Simulation summary

When O–P bond scission of PO* to O* + P* over the Si termination of Mo3Si(110) is calculated with rev-vdW-DF2 (remark: the saddle has no imaginary mode on a rigid slab), the O-P separation at the saddle point for the dissociating bond is 1.92 Å, the Q_ads^TS (Bader, net) is -1.44 e and the ZPE difference between transition state and initial state is -0.03 eV. When the dissociation of adsorbed PFO into adsorbed PF and O on Rh(211) is calculated with rev-vdW-DF2 (remark: the barrier may be too low, as DFT didn't follow the whole path), the O-P separation at the saddle point for the dissociating bond is 2.39 Å, the absolute value of the transition-state imaginary frequency, frozen slab is 164 1/cm, the Q_ads^TS (Bader, net) is -0.48 e and the ZPE difference between transition state and initial state is -0.02 eV. When the reaction PFO* → PF* + O* on Ir(111) is calculated with rev-vdW-DF2, the O-P separation at the saddle point for the dissociating bond is 2.16 Å, the absolute value of the transition-state imaginary frequency, frozen slab is 263 1/cm, the Q_ads^TS (Bader, net) is -0.35 e and the ZPE difference between transition state and initial state is -0.05 eV. We ran rev-vdW-DF2 on the reaction PO* → O* + P* on Si-terminated C54-TiSi2(111) and found that its O-P separation at the saddle point for the dissociating bond is 2.08 Å, its absolute value of the transition-state imaginary frequency, frozen slab is 252 1/cm, its Q_ads^TS (Bader, net) is -1.89 e and its ZPE difference between transition state and initial state is -0.02 eV.